Computed values

N16NaSi8TiW3 (space group P-6m2, no. 187) / r2SCAN+rVV10 / formation enthalpy -1.2 eV per atom
In2LiPd (space group Fm-3m, no. 225) / r2SCAN+rVV10 / formation enthalpy -0.5 eV per atom
Y2ThPt (space group Pnma) / DFT (r2SCAN) / formation enthalpy -0.7 eV per atom
NiO6Pb2Zn (space group R3, no. 146) / r2SCAN+U / formation enthalpy -1.2 eV per atom
TiWC2 (space group I41/amd) / DFT (r2SCAN) / formation enthalpy -0.5 eV per atom
Hf5NSi3 (space group P6_3/mcm, no. 193) / DFT (r2SCAN) / formation enthalpy -1.1 eV per atom
Zn22Be3S24 (space group P1) / DFT (r2SCAN) / formation enthalpy -0.9 eV per atom
GeOs4Ti3 (space group Im-3m, no. 229) / DFT (r2SCAN) / formation enthalpy -0.6 eV per atom
AlCo3Zr2 (space group P6_3/mmc, no. 194) / DFT (r2SCAN) / formation enthalpy -0.3 eV per atom
Al6CN4O (space group P2_1, no. 4) / DFT (r2SCAN) / formation enthalpy -1.6 eV per atom
Cu2SeS (space group P-4m2) / DFT (r2SCAN) / formation enthalpy -0.2 eV per atom
Si4Ti3Zr2 (space group Pnma, no. 62) / DFT (r2SCAN) / formation enthalpy -1.0 eV per atom
Al4CuGe2Na2Pt (space group P4/nmm, no. 129) / DFT (r2SCAN) / formation enthalpy -0.4 eV per atom
Ba4CrF2Fe3La2O12 (space group Pmma, no. 51) / r2SCAN+U / formation enthalpy -2.9 eV per atom
MgHfO3 (magnesium hafnate) (space group R-3, no. 148) / HSE06+D3 / formation enthalpy -3.3 eV per atom
LiReO3 (space group R3c) / DFT (r2SCAN) / formation enthalpy -1.9 eV per atom
Zn4PoTe2Se (space group I-4) / HSE06+D3 / formation enthalpy -0.5 eV per atom
Al2Ga2Ti (space group C2/m, no. 12), ISPIN = 1 / DFT (r2SCAN) / formation enthalpy -0.3 eV per atom
Cu2KNbS4 (space group Ama2, no. 40) / DFT (r2SCAN) / formation enthalpy -1.0 eV per atom
CCuGe2Ta3 (space group Fd-3m, no. 227) / DFT (r2SCAN) / formation enthalpy -0.3 eV per atom
AuTa2Ti (space group P4/nmm, no. 129) / DFT (r2SCAN) / formation enthalpy -0.2 eV per atom
BeMg2Se4Zn (space group I-4, no. 82) / DFT (r2SCAN) / formation enthalpy -1.2 eV per atom
O42Sn27Ti (space group R3, no. 146) / rev-vdW-DF2 / formation enthalpy -1.7 eV per atom
As2Ba4Te (space group I-42d, no. 122) / DFT (r2SCAN) / formation enthalpy -1.6 eV per atom